With rev-vdW-DF2 with spin-orbit coupling, we obtain for a bilayer of MoSSe (Se-Mo-S from the bottom) on MoSSe (S-Mo-Se from the bottom) in AbA BcB stacking (under a vertical pressure of 4 GPa, sites lettered from the bottom, anions in capitals) (remark: not checked against measurements) a VBM at Γ relative to the vacuum level above of -5.898 eV, a contribution of layer 1 from the bottom to the valence band maximum of 44 %, a contribution of layer 2 from the bottom to the valence band maximum of 56 %, a conduction-band minimum (CBM) located 0.55 of the way from Γ to K, measured from the upper-surface vacuum level of -4.838 eV, a layer 1 character of the conduction-band minimum (bottom layer = 1) of 62 % and a layer 2 character of the conduction-band minimum (bottom layer = 1) of 38 %.
Calculations on the surface reaction HCHO* → CH₂* + O* over Mo(110) in the presence of 2.3 adsorbed acac groups per nm² (1.75 nm² cell, acac: acetylacetonate) with harmonic transition-state theory on rev-vdW-DF2 (remark: this method missed its lab check on clean surfaces' barriers; the layer has a lower arrangement that the search missed) yield a 200 °C forward rate constant, log10(k/s⁻¹) of 8.0, a 300 °C forward rate constant, log10(k/s⁻¹) of 8.9 and a 400 °C forward rate constant, log10(k/s⁻¹) of 9.6.
With r²SCAN ΔSCF on r²SCAN+rVV10 geometries, we obtain for a Cl atom (bonded to 3 Pd of the surface) of reacted HCl (split into Cl (on Pd) and H (on Pd)) on bare Pd(111) (coverage 0.95 per nm²) (remark: not checked against measurements; other products may be lower) a Cl 2p3/2 binding energy shift relative to Cl bonded to H in gas-phase HCl (work function of the adsorbate-free surface added) of -4.17 eV, a Cl 2p3/2 BE shift, initial-state part (adsorbate-free surface WF added, reference: Cl bonded to H in gas-phase HCl) of 0.57 eV and a Cl 2p3/2 BE shift due to final-state effects, referenced to Cl bound to H in HCl vapor (WF of the adsorbate-free surface added to the BE) of -4.74 eV.
With optB88-vdW//rev-vdW-DF2, we obtain for the formation of C5H5* and SiH₂* from cyclo[CH(SiH₂)CHCHCHCH]* on silicon-terminated HfSi(210) (axis convention b < c < a) (remark: the same calculation in rev-vdW-DF2 missed its lab check) a reaction barrier measured from the adsorbed reactant of 0.25 eV.
With r²SCAN+rVV10//rev-vdW-DF2, we obtain for dissociation of adsorbed SiH₂I₂ into SiH₂I* and I* on Ni-terminated δ-Ni₂Si(100) (lattice parameters b < a < c) bearing 13.4 Si atoms per nm² (slab area 1.05 × 10⁻¹⁴ cm² per cell) (remark: the same calculation in rev-vdW-DF2 missed its lab check on clean surfaces' barriers; the surface itself rearranges; the saddle is mainly another motion than the bond's breaking; it binds differently on the clean surface) a transition-state energy relative to that on the clean surface, both referenced to the gas phase of 2.11 eV.
Calculations on an iridium dopant on a carbon site in cubic titanium carbide in Fm3̄m with DFT-r2SCAN (remark: not checked against measurements) yield an Ir impurity formation energy, referenced to bulk Ir and diamond of 5.84 eV.
Calculations on perovskite PbTiO₃:Zr (1 Zr_Ti per 8 f.u.) (at zero stress) with DFT-PBEsol (remark: not checked against measurements; functionals give different forms of the perovskite cell) yield a total energy relative to the perovskite end members (0.875 PbTiO₃ + 0.125 PbZrO₃) of 23.5 meV per formula unit.
Calculations on Ge on Al's site next to Ge on Al's site in α-Al2O3 in R-3c (charge +1, spin 1/2, about C3 symmetry, nucleus: Ge with 6 O at 1.87 to 1.94 Å, part of the defect, 2.84 Å from the atom with the most spin) with PBEsol on HSE06 geometries (remark: this charge is never the stable one; the isotropic part lacks core polarization) yield a ⁷³Ge isotropic HF parameter a of 1.12 MHz and a ⁷³Ge dipolar hyperfine constant T (A∥ = a_iso + 2T) of -0.14 MHz.